Q: What does DFT-HSE06 give for a C_O-Zn_Ga pair in β-gallium sesquioxide (charge 0, spin 1/2, on the Ga site with 4 O at a mean 1.84 Å and the O site with 3 Ga at a mean 1.87 Å, about C1 symmetry, nucleus: Ga with 4 O at 1.92 to 2.18 Å and 1 C at 2.00 Å, 2.0 Å from the atom with the most spin) (remark: the isotropic part lacks core polarization)?
A: The A_iso(⁶⁹Ga) is -74.7 MHz and the axial hyperfine coupling constant b of ⁶⁹Ga (with A∥ = a + 2b) is 4.82 MHz.

Task: estimate the DD-PBE0 on HSE06 geometries result for an As_N-Li_Ga pair in gallium mononitride (charge +1, spin 1/2, about C1 symmetry, nucleus: Ga with 4 N at 1.91 to 2.26 Å and 1 Li at 2.51 Å, 4.02 Å from the atom with the most spin) (remark: a lower, rearranged state exists; the isotropic part lacks core polarization).
Answer: A_iso(⁶⁹Ga) 15.6 MHz and axial hyperfine coupling constant b of ⁶⁹Ga (with A∥ = a + 2b) 2.20 MHz